DFT results

Within MACE-MPA-0 (machine-learned potential), MoNb (Imma, no. 74) is found to have a lowest zone-center optical phonon frequency (negative if imaginary) of 170.1 cm⁻¹.
Within HSE06, Rb2GaH5 (I4mm) is found to have a lowest zone-center optical phonon frequency (negative if imaginary) of -352.9 cm⁻¹.
Within PBEsol, GeN4Y2Zn (I-4, no. 82) is found to have a lowest zone-center optical phonon frequency (negative if imaginary) of 148.1 cm⁻¹, a relative permittivity εr (electronic contribution, averaged over directions) of 6.788, a n∞ (orientational average) of 2.605 and a refractive index difference ne − no of -0.015.
Within HSE06, C4SiTiV2 (P3m1, no. 156) ([0001] axis strained by +2.25%, remaining dimensions unchanged) is found to have a lowest zone-center optical phonon frequency (negative if imaginary) of 106.1 cm⁻¹.
Within PET-OMAD-S (machine-learned potential), AgScTe2 (P-42_1m, no. 113) is found to have a lowest zone-center optical phonon frequency (negative if imaginary) of 52.82 cm⁻¹.
Within HSE06, As3GaIn3Sb (R3m, no. 160) is found to have a lowest zone-center optical phonon frequency (negative if imaginary) of 36.57 cm⁻¹.
MnSeF (P3m1) (+2.25% shear strain between [11-20] and [1-100]) was studied in rVV10, where its lowest zone-center optical phonon frequency (negative if imaginary) equals 122.3 cm⁻¹.
Cd2Hg2Se5Zn (Cm, no. 8) (+0.75% equibiaxial strain in (001)) was studied in Stillinger-Weber (force field), where its lowest zone-center optical phonon frequency (negative if imaginary) equals 52.50 cm⁻¹.
CPbSi (Imm2, no. 44) was studied in PBEsol, where its lowest zone-center optical phonon frequency (negative if imaginary) equals 51.96 cm⁻¹.
Within r²SCAN, Pt2CuB (P-3m1) is found to have a lowest zone-center optical phonon frequency (negative if imaginary) of 125.5 cm⁻¹.
Within PBEsol, CuGaHg2Se4 (I-4, no. 82) is found to have a lowest zone-center optical phonon frequency (negative if imaginary) of 29.66 cm⁻¹, a mean phonon thermal conductivity κph at a temperature of 300 K of 1.594 W m-1 K-1, a lattice thermal conductivity perpendicular to the c axis at 300 K of 1.643 W m-1 K-1, a c-axis κ_lat at 300 K of 1.497 W m-1 K-1 and a direction-averaged lattice contribution to the thermal conductivity at 300 K with every element isotopically pure of 1.599 W m-1 K-1.
Within r²SCAN, Sc9Hf2Zr (Immm) is found to have a lowest zone-center optical phonon frequency (negative if imaginary) of 70.71 cm⁻¹.
3R-gallium selenide (ε_[11-20] = -0.8%, uniaxial) was studied in PET-MAD-S 1.6+D3(BJ) (machine-learned potential), where its lowest zone-center optical phonon frequency (negative if imaginary) equals 58.12 cm⁻¹.
NbRbSe4Tl2 (I-42m, no. 121) (pressure: 2 GPa) was studied in r²SCAN, where its lowest zone-center optical phonon frequency (negative if imaginary) equals 24.82 cm⁻¹.
AlCuIrPd (F-43m, no. 216) (ε_[110] = +1%, uniaxial) was studied in PBEsol, where its lowest zone-center optical phonon frequency (negative if imaginary) equals 150.1 cm⁻¹.
AcClS (F-43m, no. 216) (+1% equibiaxial strain in (111)) was studied in BEEF-vdW, where its lowest zone-center optical phonon frequency (negative if imaginary) equals 138.2 cm⁻¹.